DFT results

Crystal & System & Method & Remark & Result \\
\hline
perovskite CaTiO3 with 2 La for Ca and 2 Al for Ti in 8 formula units & one quasi-random cell, stress-free, space group P1, pseudocubic axes a ≤ b ≤ c, single domain at 0 K and fixed strain & DFT-PBEsol & the same calculation in r2SCAN+rVV10 missed its lab check; the perovskite cell's tilts and polarity may come from its cation order; the cell is polar, so this may be a frozen ferroelectric's response; r2SCAN+rVV10 overestimates undoped CaTiO3's permittivity & dielectric constant along a between fields of ±1 MV/cm 86.4; change in a-axis polarization from 0 to 1 MV/cm for the field polarity with the smaller response 6.56 μC cm⁻²; volumetric energy density on charging to 1 MV cm⁻¹ in the dielectrically stiffer sense along a 2.99 J/cm³; P$_{ind}$ at 1 MV/cm along the more polarizable of +a and −a 8.56 μC cm⁻²; dielectric energy density under 1 MV/cm applied in the more polarizable sense along a 3.98 J/cm³ \\
NO* → N* + O* on Mo(111) & - & harmonic transition-state theory on r2SCAN+rVV10//rev-vdW-DF2 & the same calculation in rev-vdW-DF2 missed its lab check on barriers & log10 of the rate constant of the forward reaction in s⁻¹ at 200 °C 11.5; log10 of the rate constant of the forward reaction in s⁻¹ at 300 °C 11.7; log10 of the rate constant of the forward reaction in s⁻¹ at 400 °C 11.9; 300 °C reverse rate constant per site at unit coverages, log10(k/s⁻¹) -13.6 \\
gas-phase abstraction MoH2Cp2 + H → MoHCp2 + H2 & - & ωB97X-D3(BJ) & - & molar reaction entropy Δ$_r$S at T = 298 K and p = 1 bar 26.5 J/(mol K); zero-point vibrational energy contribution to the heat of reaction 0.9 kJ mol⁻¹ \\
dissociative electron attachment to gas-phase TeI$_3$ yielding TeI$_2$⁻ + I & - & B2GP-PLYP-D3(BJ)//ωB97X-D3(BJ) & not checked against measurements & thermochemical threshold E$_{th}$(0 K) -1.98 eV \\